DFT results

When lanthanum lutetium oxide (space group No. 156) (+2% biaxial strain in (0001), no Poisson relaxation) is calculated with PET-OMat-S (machine-learned potential), the E_strained − E_unstrained is 12.05 meV per atom and the mean biaxial stress (tension positive) is 6.269 GPa.
When a nanosheet of In2SeTe (uniaxial strain of -2% in the sheet plane, transverse to the shortest primitive vector) is calculated with r2SCAN, the E_strained − E_unstrained is 2.334 meV per atom and the uniaxial stress as force per unit width (positive for tension) is -0.991 N/m.
We ran PBEsol on alpha-trisilicon tetranitride (space group No. 159) (-1.5% biaxial strain in (11-20), no Poisson relaxation) and found that its E_strained − E_unstrained is 8.557 meV per atom and its mean biaxial stress (tension positive) is -8.652 GPa.
We ran rigid-ion Morse (force field) on Ba2SnTiO6 (space group Fm-3m) (-2% biaxial strain in the (001) plane) and found that its E_strained − E_unstrained is 8.675 meV per atom and its mean biaxial stress (tension positive) is -5.376 GPa.
When a sheet of ZrS2 (+1% uniaxial strain along a shortest lattice vector) is calculated with PBE, the E_strained − E_unstrained is 0.808 meV per atom and the uniaxial stress as force per unit width (positive for tension) is 0.702 N/m.
When InGa4YN6 (space group P3m1) (-0.5% biaxial strain in the (0001) plane) is calculated with PET-OMat-S (machine-learned potential), the E_strained − E_unstrained is 0.576 meV per atom and the mean biaxial stress (tension positive) is -1.381 GPa.
We ran MACE-MPA-0+D3(BJ) (machine-learned potential) on Mo2Se3Te (space group No. 156) (-2.25% (0001) biaxial strain) and found that its E_strained − E_unstrained is 11.51 meV per atom and its mean biaxial stress (tension positive) is -4.058 GPa.
We ran Stillinger-Weber (force field) on a nanosheet of molybdenum(IV) selenide (uniaxially strained by +1% along a shortest lattice vector) and found that its E_strained − E_unstrained is 1.013 meV per atom and its uniaxial stress as force per unit width (positive for tension) is 1.018 N/m.
When Al2As3Ga4P3 (space group No. 8) (+2% uniaxial deformation along [010]) is calculated with GFN1-xTB (tight binding), the E_strained − E_unstrained is 2.472 meV per atom and the applied uniaxial stress (σ > 0 for tension) is 1.740 GPa.
When Ni2PCl (space group P-4m2) (+3% biaxial strain in the (001) plane, other dimensions held) is calculated with PBE, the E_strained − E_unstrained is 11.20 meV per atom and the mean biaxial stress (tension positive) is 3.757 GPa.
We ran PBE+D3(BJ) on cinnabar-type mercury(II) selenide (space group No. 154) (+1% biaxial strain in (0001), no Poisson relaxation) and found that its E_strained − E_unstrained is 0.858 meV per atom and its mean biaxial stress (tension positive) is 0.545 GPa.
We ran MACE-MPA-0 (machine-learned potential) on GeO8SiSn2 (space group No. 47) (strained +1.5% in shear between [010] and [100]) and found that its E_strained − E_unstrained is 1.018 meV per atom and its shearing stress is 2.012 GPa.